Simulation summary

formula; space group; system; theory; remark; result; experiment
C12H16CaK2N12O16; C2/m; Ba substituting for K, in equilibrium with the phases into which the crystal would decompose; r²SCAN+rVV10 with HSE06 band edges; further charges may be stable; formation energy with the Fermi level at midgap 0.25 eV; -
PbSnTe2; R-3m; neutral vacancy on the Pb sublattice, Pb-rich; r²SCAN+rVV10; -; energy of formation 1.1 eV; -
Al0.246In0.754P; F-43m; disordered solid solution; r²SCAN+rVV10; -; "average first-neighbour In–P interatomic distance 2.54 Å; average first-neighbour Al–P interatomic distance 2.39 Å"; -
PbHI3; P-1; -; r²SCAN+rVV10; -; "monolayer electron affinity 3.76 eV; monolayer thickness excluding van der Waals radii 7.09 Å; interlayer d-spacing of the bulk 8.38 Å; distance of closest approach between atoms of different layers 3.79 Å"; -
InGa3N4; Cm; interstitial H; DD-RSH-CAM; -; "(1+/0) charge transition level above the VBM 2.43 eV; (1+/0) charge transition level below the CBM 0.02 eV"; -
chalcopyrite ZnGeAs2; I-42d; -; r2SCAN meta-GGA; -; "energy above the convex hull 0.0 meV atom⁻¹; cohesive energy 3.00 eV atom⁻¹; calculated density 5.30 g/cm³"; density 5.32 g/cm³ (chalcopyrite)
Ba6Fe8S15; I4/m; (110) surface, ending in half a plane of Ba2S over S, from the bulk band edges; r2SCAN meta-GGA; -; ionization potential (IP) 3.5 eV; -
Ti0.259Hf0.741Se2; P-3m1; disordered solid solution; r²SCAN+rVV10; -; "mixing energy 9.8 meV atom⁻¹; enthalpic interaction parameter 0.152 eV per shared site; calculated density 6.85 g/cm³; volume in excess of the Vegard's law prediction 0.3 %"; -
Bi2TeO6; Cmce; vacancy on the Bi sublattice, in equilibrium with the phases into which the crystal would decompose; r²SCAN with HSE06 band edges; "further charges may be stable; By its imaginary polar vibration the perfect crystal would distort at 0 K, and these numbers are for the undistorted form"; formation energy with the Fermi level at midgap 3.61 eV; -
C20H26O16Zn2; P-1; (001) surface, ending in 2 H over O; r²SCAN+rVV10; -; surface energy per unit area 0.4 J m⁻²; -
LiAlTe2; I-42d; Mg substituting for Al; r²SCAN+rVV10 with HSE06 band edges; further charges may be stable; "ZPL of the conduction-band-to-defect transition (initial charge state 0) 2.53 eV; Franck-Condon shift d_FC for capture of an electron by a center of charge 0 0.37 eV; mean phonon energy of the q → q − 1 electron-capture transition with q = 0 29 meV; HR factor S, lower limit (e⁻ capture, charge state 0) 12.7; classical NMP barrier (e⁻ capture, initial charge state 0) 3.14 eV; PL peak position for radiative electron capture by the 0 charge state 2.16 eV"; -
Bi2MgF12; P-1; -; r²SCAN+rVV10; -; "monolayer electron affinity 7.55 eV; monolayer thickness excluding van der Waals radii 7.62 Å; interlayer d-spacing of the bulk 8.17 Å; distance of closest approach between atoms of different layers 2.75 Å"; -
Cu2ZnSi0.75Sn0.25S4; Pmn21; disordered solid solution; HSE06 hybrid DFT; -; conduction band edge near k = (0, 0, 0.4) relative to the VBM 2.41 eV; -
hexagonal Li3P; -; vacancy on the P sublattice; HSE06 hybrid DFT; further charges may be stable; "(2+/1+) charge transition level above the VBM 0.35 eV; (2+/1+) charge transition level below the CBM 0.95 eV; (1+/0) charge transition level above the VBM 1.27 eV; (1+/0) charge transition level below the CBM 0.04 eV"; -
MoTeO6; R-3; vacancy on the Te sublattice; r²SCAN with HSE06 band edges; further charges may be stable; "(2+/0) charge transition level above the VBM 0.47 eV; (2+/0) charge transition level below the CBM 2.41 eV; (0/2-) charge transition level above the VBM 1.36 eV; (0/2-) charge transition level below the CBM 1.51 eV; (2-/6-) charge transition level above the VBM 1.92 eV; (2-/6-) charge transition level below the CBM 0.96 eV"; -
tau7-Fe2Al3Si3; -; dilute C substituting for Si; r2SCAN meta-GGA; with a chemical potential of 0.0 eV for the replaced atom; enthalpy of solution from the pure element 2.49 eV; -